Relaxed structures from a DFT study of the reaction O-H* + Sn(iPr)(NMe2)3 → O-Sn(iPr)(NMe2)2* + HNMe2 (first ligand exchange) on hydroxylated α-Al2O3(0001), with 15.3 bridging OH per nm²

They can include metastable forms, forms that only their symmetry keeps from distorting, and reference structures, such as a clean host or a free molecule. Many lattices were held, and may come from another functional. Learned potentials proposed many of the starting structures, and made any amorphous part.

A slab (49 Al, 9 C, 46 H, 3 N, 84 O and 1 Sn atoms), relaxed in r2SCAN+rVV10 with the first 35 atoms held:
192
Lattice="12.5758 0 0 -6.2879 10.891 0 0 0 27.5" pbc="T T F"
Al 0.001 0 6
Al 8.085 1.556 6
Al 3.594 3.112 6
Al -0.897 4.668 6
Al 7.187 6.224 6
Al 2.696 7.78 6
Al -1.796 9.335 6
O 11.002 0.59 6.137
O 1.299 1.069 6.137
O 3.871 1.453 6.137
O 6.511 2.146 6.137
O 9.383 2.625 6.137
O -0.621 3.009 6.137
O 2.019 3.702 6.137
O 4.892 4.181 6.137
O 7.464 4.565 6.137
O -2.472 5.258 6.137
O 0.401 5.737 6.137
O 2.972 6.121 6.137
O 5.612 6.814 6.137
O -4.091 7.293 6.137
O -1.519 7.677 6.137
O 1.121 8.369 6.137
O 3.994 8.848 6.137
O 6.565 9.233 6.137
O -3.37 9.925 6.137
O -0.498 10.404 6.137
O 2.074 10.789 6.137
Al 5.391 1.038 7.002
Al 0.899 2.594 7.002
Al 8.984 4.149 7.002
Al 4.492 5.705 7.002
Al 0.001 7.261 7.002
Al -4.491 8.817 7.002
Al 3.594 10.373 7.002
Al 2.696 0.519 7.278
Al 10.78 2.074 7.277
Al 6.29 3.629 7.278
Al 1.797 5.187 7.278
Al -2.694 6.747 7.282
Al 5.39 8.299 7.277
Al 0.897 9.853 7.281
O 4.274 0.068 8.276
O 6.79 0.558 8.273
O 9.6 0.931 8.28
O -0.22 1.628 8.276
O 2.295 2.119 8.272
O 5.112 2.488 8.277
O 7.873 3.175 8.281
O 10.379 3.673 8.284
O 0.611 4.046 8.28
O 3.382 4.732 8.277
O 5.894 5.225 8.278
O 8.702 5.599 8.283
O -1.118 6.293 8.282
O 1.397 6.778 8.272
O 4.213 7.152 8.276
O 6.972 7.843 8.278
O -3.096 8.34 8.281
O -0.288 8.707 8.285
O 2.482 9.398 8.278
O 4.992 9.893 8.273
O -4.776 10.268 8.273
Al 0.002 0.001 9.143
Al 8.087 1.549 9.149
Al 3.597 3.108 9.146
Al -0.902 4.676 9.149
Al 7.193 6.225 9.143
Al 2.695 7.771 9.144
Al -1.8 9.342 9.176
Al 5.388 1.026 9.604
Al 0.893 2.603 9.602
Al 8.992 4.15 9.607
Al 4.496 5.698 9.602
Al -0.016 7.272 9.612
Al -4.487 8.819 9.607
Al 3.594 10.362 9.608
O 1.104 0.975 10.442
O 3.871 1.689 10.447
O 6.564 9.442 10.45
O 8.358 0.103 10.459
O 11.194 0.469 10.457
O 6.7 2.017 10.468
O 9.192 2.514 10.479
O -0.629 3.244 10.468
O 2.206 3.597 10.457
O 4.712 4.072 10.464
O 7.464 4.759 10.462
O -2.297 5.16 10.491
O 0.216 5.638 10.457
O 2.984 6.339 10.452
O 5.806 6.685 10.467
O 8.292 7.194 10.486
O -1.55 7.902 10.474
O 1.318 8.244 10.452
O 3.822 8.734 10.463
O -3.19 9.822 10.467
O -0.692 10.296 10.45
Al 2.702 0.548 11.368
Al 10.788 2.062 11.361
Al 6.29 3.595 11.38
Al 1.807 5.187 11.37
Al 5.419 8.287 11.385
Al 0.872 9.815 11.393
Al -2.705 6.838 11.475
Al 0.011 0.01 11.708
Al 8.054 1.508 11.716
Al 3.574 3.135 11.718
Al -0.906 4.721 11.699
Al 7.165 6.184 11.692
Al 2.693 7.795 11.704
Al -1.845 9.34 11.781
O 9.625 1.101 12.544
H 9.141 4.91 12.504
O -0.27 8.852 12.502
O -4.727 10.521 12.548
O 4.094 0.027 12.609
O 6.927 0.4 12.598
H 4.862 0.624 12.606
O -0.429 1.549 12.605
O 2.421 2.028 12.569
H 0.341 2.147 12.636
O 5.113 2.64 12.555
O 10.485 3.609 12.615
O 0.613 4.217 12.561
O 3.176 4.654 12.625
O 6.064 5.059 12.605
H 3.926 5.274 12.644
O 8.729 5.784 12.58
O -1.307 6.228 12.634
O 1.579 6.653 12.588
H -0.596 6.899 12.625
O 4.24 7.318 12.566
O 2.29 9.305 12.624
O 5.185 9.761 12.602
H 3.039 9.924 12.618
O 7.637 3 12.681
O 6.799 7.685 12.652
H 7.678 8.109 12.696
H -4.296 9.654 12.669
H 8.493 3.431 12.786
O -2.974 8.304 12.783
H 7.252 0.078 13.442
H 2.705 1.678 13.417
H -1.696 3.306 13.44
H 6.467 4.786 13.433
H 2.003 6.35 13.396
H 5.586 9.533 13.446
H 9.847 1.202 13.469
H 5.272 2.887 13.466
H 0.812 4.474 13.461
H 4.374 7.631 13.463
H -0.272 8.962 13.49
H -3.265 6.218 14.033
H -3.709 10.711 14.378
H 0.093 6.856 14.711
H 6.884 9.093 14.749
H 7.271 6.822 14.917
H 1.371 8.052 14.878
H -5.986 10.813 15.046
N -3.247 6.396 15.062
N -0.555 8.804 15.125
H -1.374 5.474 15.221
Sn -2.618 8.509 15.249
H 5.62 -0.001 15.345
C 0.408 7.722 15.294
C -3.931 10.256 15.34
H 7.663 5.147 15.37
C -5.423 9.936 15.392
C 7.939 6.199 15.516
H 9.821 4.435 15.649
H 0.946 10.192 15.566
C -2.341 5.449 15.721
C -0.125 10.039 15.769
H 0.576 7.407 16.335
H 3.792 0.662 16.362
H 6.819 9.705 16.407
C 2.767 0.299 16.468
H 2.105 1.177 16.456
H 7.85 6.437 16.575
H -2.229 5.721 16.773
H -0.255 10.054 16.863
N -2.612 8.207 17.36
H -4.694 8.466 17.531
H -3.605 10.726 17.453
H -0.552 7.945 17.673
C -3.822 8.216 18.138
C -1.494 7.921 18.216
H -4.03 7.239 18.623
H -1.566 6.928 18.707
H -1.414 8.658 19.038
H -3.778 8.954 18.963

A slab (49 Al, 9 C, 46 H, 3 N, 84 O and 1 Sn atoms), relaxed in r2SCAN+rVV10 with the first 35 atoms held:
192
Lattice="12.5758 0 0 -6.2879 10.891 0 0 0 27.5" pbc="T T F"
Al 0.001 0 6
Al 8.085 1.556 6
Al 3.594 3.112 6
Al -0.897 4.668 6
Al 7.187 6.224 6
Al 2.696 7.78 6
Al -1.796 9.335 6
O 11.002 0.59 6.137
O 1.299 1.069 6.137
O 3.871 1.453 6.137
O 6.511 2.146 6.137
O 9.383 2.625 6.137
O -0.621 3.009 6.137
O 2.019 3.702 6.137
O 4.892 4.181 6.137
O 7.464 4.565 6.137
O -2.472 5.258 6.137
O 0.401 5.737 6.137
O 2.972 6.121 6.137
O 5.612 6.814 6.137
O -4.091 7.293 6.137
O -1.519 7.677 6.137
O 1.121 8.369 6.137
O 3.994 8.848 6.137
O 6.565 9.233 6.137
O -3.37 9.925 6.137
O -0.498 10.404 6.137
O 2.074 10.789 6.137
Al 5.391 1.038 7.002
Al 0.899 2.594 7.002
Al 8.984 4.149 7.002
Al 4.492 5.705 7.002
Al 0.001 7.261 7.002
Al -4.491 8.817 7.002
Al 3.594 10.373 7.002
Al 2.696 0.519 7.278
Al 10.78 2.074 7.277
Al 6.29 3.629 7.279
Al 1.798 5.187 7.278
Al -2.694 6.747 7.282
Al 5.39 8.299 7.277
Al 0.898 9.853 7.281
O 4.274 0.069 8.277
O 6.79 0.558 8.274
O 9.6 0.932 8.281
O -0.22 1.628 8.277
O 2.295 2.119 8.273
O 5.112 2.488 8.278
O 7.873 3.176 8.282
O 10.379 3.673 8.285
O 0.611 4.046 8.281
O 3.382 4.732 8.278
O 5.894 5.225 8.279
O 8.702 5.6 8.284
O -1.118 6.293 8.282
O 1.398 6.778 8.273
O 4.214 7.153 8.278
O 6.973 7.843 8.279
O -3.096 8.341 8.281
O -0.288 8.707 8.285
O 2.482 9.398 8.279
O 4.992 9.893 8.274
O -4.776 10.268 8.274
Al 0.002 0.002 9.145
Al 8.087 1.549 9.15
Al 3.597 3.108 9.147
Al -0.902 4.677 9.149
Al 7.193 6.225 9.145
Al 2.695 7.771 9.145
Al -1.799 9.342 9.175
Al 5.388 1.027 9.604
Al 0.893 2.603 9.603
Al 8.992 4.151 9.608
Al 4.496 5.699 9.603
Al -0.015 7.272 9.612
Al -4.487 8.82 9.607
Al 3.594 10.361 9.608
O 1.104 0.976 10.443
O 3.872 1.689 10.449
O -0.692 10.296 10.45
O 8.358 0.103 10.461
O 11.193 0.469 10.458
O 6.699 2.017 10.469
O 9.192 2.515 10.48
O -0.63 3.244 10.469
O 2.206 3.598 10.458
O 4.712 4.072 10.466
O 7.465 4.76 10.464
O -2.296 5.161 10.492
O 0.216 5.638 10.458
O 2.985 6.339 10.455
O 5.806 6.685 10.469
O 8.292 7.194 10.488
O -1.55 7.903 10.472
O 1.319 8.244 10.452
O 3.823 8.735 10.465
O 6.564 9.442 10.45
O -3.19 9.823 10.466
Al 2.702 0.549 11.368
Al 10.788 2.061 11.362
Al 6.29 3.595 11.381
Al 1.807 5.187 11.371
Al 5.419 8.287 11.387
Al 0.872 9.815 11.393
Al -2.704 6.839 11.475
Al 0.011 0.01 11.71
Al 8.054 1.508 11.717
Al 3.575 3.136 11.719
Al -0.905 4.722 11.699
Al 7.166 6.184 11.695
Al 2.694 7.796 11.706
Al -1.844 9.342 11.779
O 9.624 1.101 12.547
H 9.149 4.915 12.523
O -0.27 8.851 12.497
O -4.726 10.519 12.547
O 4.095 0.027 12.608
O 6.926 0.4 12.597
H 4.862 0.626 12.605
O -0.429 1.55 12.605
O 2.421 2.028 12.569
H 0.34 2.149 12.633
O 5.112 2.641 12.559
O 10.485 3.61 12.615
O 0.613 4.217 12.561
O 3.176 4.654 12.627
O 6.065 5.059 12.607
H 3.926 5.275 12.645
O 8.731 5.787 12.584
O -1.307 6.23 12.632
O 1.579 6.654 12.591
H -0.594 6.899 12.621
O 4.24 7.319 12.569
O 2.289 9.306 12.625
O 5.187 9.761 12.603
H 3.038 9.926 12.619
O 7.638 3.001 12.68
O 6.799 7.685 12.655
H 7.677 8.11 12.7
H -4.294 9.653 12.667
H 8.495 3.432 12.772
O -2.973 8.307 12.782
H 7.255 0.075 13.439
H 2.705 1.68 13.418
H -1.696 3.306 13.44
H 6.471 4.783 13.433
H 2.002 6.352 13.399
H 5.589 9.532 13.446
H 9.843 1.213 13.471
H 5.268 2.896 13.468
H 0.818 4.471 13.461
H 4.375 7.634 13.464
H -0.268 8.946 13.487
H -3.291 6.245 14.034
H -3.71 10.733 14.367
H 0.088 6.847 14.712
H 6.882 9.124 14.767
H 1.374 8.025 14.94
H 7.255 6.862 14.988
N -3.26 6.419 15.065
N -0.55 8.799 15.113
H -5.981 10.844 15.069
H -1.393 5.479 15.167
Sn -2.617 8.528 15.241
H 5.645 -0.001 15.272
H 7.651 5.164 15.337
C 0.392 7.704 15.315
C -3.922 10.282 15.332
C -5.413 9.967 15.406
C 7.934 6.205 15.535
H 0.969 10.184 15.495
H 9.809 4.458 15.652
C -2.341 5.467 15.702
C -0.101 10.048 15.716
H 3.829 0.667 16.339
H 2.152 1.208 16.45
H 0.513 7.379 16.357
H 6.845 9.735 16.427
C 2.799 0.32 16.455
H 7.869 6.383 16.608
H -2.192 5.749 16.748
H -0.217 10.099 16.81
N -2.609 8.222 17.352
H -3.57 10.746 17.441
H -4.704 8.384 17.502
H -0.54 8.085 17.686
C -3.823 8.212 18.124
C -1.483 8.031 18.224
H -3.982 7.253 18.659
H -1.507 7.055 18.752
H -3.826 8.995 18.908
H -1.447 8.803 19.017

A slab (49 Al, 9 C, 46 H, 3 N, 84 O and 1 Sn atoms), relaxed in r2SCAN+rVV10 with the first 35 atoms held:
192
Lattice="12.5758 0 0 -6.2879 10.891 0 0 0 27.5" pbc="T T F"
Al 0.001 0 6
Al 8.085 1.556 6
Al 3.594 3.112 6
Al -0.897 4.668 6
Al 7.187 6.224 6
Al 2.696 7.78 6
Al -1.796 9.335 6
O 11.002 0.59 6.137
O 1.299 1.069 6.137
O 3.871 1.453 6.137
O 6.511 2.146 6.137
O 9.383 2.625 6.137
O -0.621 3.009 6.137
O 2.019 3.702 6.137
O 4.892 4.181 6.137
O 7.464 4.565 6.137
O -2.472 5.258 6.137
O 0.401 5.737 6.137
O 2.972 6.121 6.137
O 5.612 6.814 6.137
O -4.091 7.293 6.137
O -1.519 7.677 6.137
O 1.121 8.369 6.137
O 3.994 8.848 6.137
O 6.565 9.233 6.137
O -3.37 9.925 6.137
O -0.498 10.404 6.137
O 2.074 10.789 6.137
Al 5.391 1.038 7.002
Al 0.899 2.594 7.002
Al 8.984 4.149 7.002
Al 4.492 5.705 7.002
Al 0.001 7.261 7.002
Al -4.491 8.817 7.002
Al 3.594 10.373 7.002
Al 2.695 0.52 7.279
Al 10.781 2.074 7.279
Al 6.289 3.63 7.278
Al 1.798 5.187 7.278
Al -2.695 6.744 7.28
Al 5.391 8.299 7.279
Al 0.899 9.854 7.279
O 4.275 0.068 8.276
O 6.79 0.558 8.273
O 9.601 0.931 8.28
O -0.218 1.626 8.282
O 2.295 2.117 8.275
O 5.11 2.487 8.276
O 7.872 3.175 8.28
O 10.38 3.672 8.281
O 0.612 4.045 8.278
O 3.38 4.733 8.277
O 5.893 5.224 8.276
O 8.699 5.598 8.28
O -1.118 6.293 8.28
O 1.397 6.781 8.274
O 4.212 7.153 8.276
O 6.971 7.846 8.278
O -3.095 8.34 8.278
O -0.284 8.71 8.277
O 2.482 9.399 8.279
O 4.994 9.894 8.278
O -4.776 10.269 8.277
Al 8.087 1.549 9.148
Al 3.596 3.11 9.148
Al -0.899 4.673 9.148
Al 7.188 6.226 9.149
Al 2.698 7.773 9.146
Al 0.002 0.001 9.158
Al -1.798 9.339 9.152
Al 5.387 1.035 9.602
Al 0.893 2.6 9.609
Al 8.985 4.147 9.606
Al 4.494 5.7 9.604
Al -0.007 7.269 9.607
Al -4.49 8.822 9.607
Al 3.597 10.365 9.609
O -0.68 10.295 10.447
O 8.36 0.106 10.46
O 11.193 0.468 10.468
O 1.106 0.971 10.46
O 3.872 1.688 10.451
O 6.699 2.02 10.462
O 9.196 2.514 10.472
O -0.631 3.246 10.47
O 2.203 3.598 10.459
O 4.711 4.074 10.461
O 7.466 4.763 10.466
O -2.298 5.157 10.476
O 0.215 5.636 10.452
O 2.977 6.342 10.453
O 5.804 6.682 10.463
O 8.289 7.187 10.466
O -1.531 7.912 10.461
O 1.311 8.249 10.461
O 3.819 8.735 10.464
O 6.572 9.449 10.468
O -3.19 9.829 10.465
Al 2.698 0.552 11.387
Al 10.786 2.067 11.371
Al 6.292 3.601 11.382
Al 1.8 5.187 11.376
Al -2.706 6.786 11.404
Al 5.41 8.283 11.382
Al 0.89 9.824 11.395
Al 0.007 0.013 11.738
Al 8.058 1.522 11.714
Al 3.577 3.142 11.717
Al -0.914 4.724 11.706
Al 7.177 6.183 11.714
Al 2.688 7.793 11.71
Al -1.798 9.375 11.72
O 4.091 0.016 12.598
O 6.923 0.414 12.588
H 4.845 0.632 12.613
O 9.619 1.102 12.552
O -0.435 1.561 12.609
O 2.424 2.037 12.567
H 0.332 2.162 12.646
O 5.115 2.651 12.558
O 10.481 3.619 12.621
O 0.605 4.228 12.57
O 3.175 4.66 12.623
O 6.065 5.063 12.615
H 3.92 5.287 12.641
O 8.722 5.89 12.632
O -1.32 6.25 12.599
O 1.564 6.66 12.593
H -0.593 6.899 12.635
O 4.227 7.312 12.561
O 6.752 7.699 12.625
O -3.01 8.311 12.595
O -0.282 8.878 12.565
O 2.288 9.31 12.619
O 5.18 9.761 12.622
H 3.039 9.93 12.624
O -4.736 10.555 12.637
O 7.653 3.026 12.653
H 8.494 3.5 12.669
H 7.604 8.153 12.675
H 9.162 5.06 12.845
H -4.313 9.693 12.756
H 2.671 1.687 13.427
H -1.697 3.32 13.446
H 6.479 4.804 13.443
H 1.974 6.362 13.41
H 5.599 9.491 13.445
H 7.219 0.114 13.451
H 9.814 1.267 13.474
H 5.245 2.964 13.454
H 0.767 4.524 13.467
H 4.395 7.587 13.464
H -2.761 8.023 13.503
H -0.139 9.146 13.499
H 2.969 0.145 14.809
H 7.89 7.237 14.817
H 5.096 1.427 14.863
H 0.193 7.286 14.949
H 1.766 8.081 14.936
H -2.735 5.767 15.062
H -4.517 8.968 15.111
H 1.996 10.346 15.13
N 0.165 9.353 15.347
H 3.761 2.468 15.387
N -2.773 7.822 15.454
C -4.227 7.978 15.481
C 0.801 8.038 15.458
C 4.348 1.574 15.646
H 6.958 0.488 15.72
C 3.436 0.36 15.778
C -2.412 6.464 15.846
C 1.11 10.379 15.783
H -1.333 6.358 15.965
Sn -1.734 9.435 16.193
H 0.976 7.728 16.501
H 7.919 7.845 16.49
H 1.758 1.434 16.619
H 4.866 1.797 16.586
H -2.887 6.158 16.793
H 1.475 10.228 16.813
C 2.374 0.556 16.854
H -4.588 10.59 16.942
H 2.824 0.727 17.838
N -1.43 9.087 18.203
H -3 7.696 18.343
H -0.015 10.635 18.406
C -2.504 8.458 18.948
C -0.798 10.133 18.982
H 4.782 0.017 19.333
H -3.275 9.172 19.294
H -2.105 7.959 19.844
H -0.321 9.709 19.88
